DFT results

PBE+D3(BJ) gives a sheet of BiSbSeTe2 (R3m) (2 layers) a hole mass (harmonic mean over directions) of 0.293 m_e.
DFT-LDA gives Zn5MgS2Se3Te (Pm) a hole mass (harmonic mean over directions) of 0.278 m_e.
DFT (PBE) predicts that the strontium hafnium titanium oxide Sr2HfTiO6 (I4/m) (remark: doubtful) has a hole mass (harmonic mean over directions) of 2.055 m_e.
r2SCAN meta-GGA gives Ti2GeO6 (C2) (remark: doubtful) a hole mass (harmonic mean over directions) of 3.900 m_e.
DFT (PBE) gives Al3GaZnMg5O12 (Cm) (remark: doubtful) a hole mass (harmonic mean over directions) of 3.545 m_e.
DFT (PBEsol) gives the potassium lithium tantalum oxide KLi4TaO5 (P-1) (remark: doubtful) a hole mass (harmonic mean over directions) of 2.304 m_e.
r2SCAN+D3(BJ) gives a sheet of rhombohedral dibismuth tritelluride (R-3m) (2 layers) (remark: doubtful) a hole mass (harmonic mean over directions) of 2.951 m_e.
r2SCAN meta-GGA predicts that Cd5SSe4 (Imm2) has a hole mass (harmonic mean over directions) of 0.258 m_e.
DFT (PBE) predicts that a sheet of WMo3S8 (Cm) (1 layer) has a hole mass (harmonic mean over directions) of 2.633 m_e.
r2SCAN meta-GGA gives the cesium rubidium oxide CsRbO2 (Imm2) a hole mass (harmonic mean over directions) of 1.972 m_e.
PBE+U predicts that magnesium titanium trioxide (C2/m) has a hole mass (harmonic mean over directions) of 2.886 m_e.
GLLB-SC gives a sheet of In2SeS (P3m1) (1 layer) a hole mass (harmonic mean over directions) of 4.440 m_e.
DFT (PBE) gives a sheet of WSTe (P-3m1) (1 layer) a hole mass (harmonic mean over directions) of 4.901 m_e.
rev-vdW-DF2 predicts that Sb2S3 (C2/m) has a hole mass (harmonic mean over directions) of 3.431 m_e.
DFT-LDA gives Bi2Sb2S3Se3 (Cm) (remark: doubtful: the gap is so narrow that the bands may be inverted) a hole mass (harmonic mean over directions) of 0.336 m_e.
DFT (PBE) gives YGaAlN3 (Cc) a hole mass (harmonic mean over directions) of 1.284 m_e, a shear modulus (Hill average) of 66.30 GPa and a Young's modulus (Hill average) of 174.0 GPa.
rev-vdW-DF2 predicts that a sheet of 3R-moly disulfide (R3m) (1 layer) (remark: doubtful) has a hole mass (harmonic mean over directions) of 0.570 m_e.
DFT (PBE) predicts that a sheet of hafnium tin selenide HfSn2Se6 (C2/m) (1 layer) has a hole mass (harmonic mean over directions) of 0.282 m_e.
DFT (PBEsol) predicts that RbKCu6S4 (Cm) (remark: doubtful) has a hole mass (harmonic mean over directions) of 0.705 m_e.
DFT (PBEsol) predicts that ZnMg3SO3 (Amm2) (remark: doubtful) has a hole mass (harmonic mean over directions) of 0.530 m_e.
r2SCAN meta-GGA predicts that Al2Mg3Si3N8 (Pm) (remark: doubtful) has a hole mass (harmonic mean over directions) of 1.422 m_e.
PBE+D3(BJ) predicts that β-gallium monosulfide has a hole mass (harmonic mean over directions) of 0.405 m_e.
r2SCAN meta-GGA predicts that SnPt3PdTi4Si3 (R3m) has a hole mass (harmonic mean over directions) of 0.720 m_e and an energy of mixing from Ti4PdPt3Sn4 and Ti4PdPt3Si4 in the P-43m structure of 22.06 meV/atom.
vdW-DF-C09 predicts that Al3YP3N (Cm) has a hole mass (harmonic mean over directions) of 0.476 m_e and an energy of mixing from YAl3N4 and YAl3P4 in the Cm structure of -77.63 meV/atom.
DFT (PBE) predicts that PbBa3S2O10 (Cm) has a hole mass (harmonic mean over directions) of 2.389 m_e and an energy of mixing from Pb2SO5 and Ba2SO5 in the C2/m structure of -50.72 meV/atom.
DFT-LDA gives the yttrium scandium indium nitride YSc2InN4 (I4/mmm) (remark: doubtful) a hole mass (harmonic mean over directions) of 0.510 m_e.
PBE+D4 gives K4Se5S (Cm) a hole mass (harmonic mean over directions) of 1.673 m_e.
DFT (PBE) predicts that the potassium sodium silver selenide KNaAg2Se2 (Cm) has a hole mass (harmonic mean over directions) of 0.687 m_e.
PBE+D3(BJ) gives a sheet of cadmium diiodide (R3m) (1 layer) (remark: doubtful) a hole mass (harmonic mean over directions) of 2.062 m_e.
DFT (PBE) predicts that Cs3OI (P63/mmc) (remark: doubtful) has a hole mass (harmonic mean over directions) of 2.885 m_e.
DFT (PBE) gives the gadolinium lutetium scandium oxide Gd4LuSc3O12 (P-1) (remark: doubtful) a hole mass (harmonic mean over directions) of 1.135 m_e.
rev-vdW-DF2 gives a sheet of HfSSe (P21/m) (1 layer) a hole mass (harmonic mean over directions) of 0.215 m_e.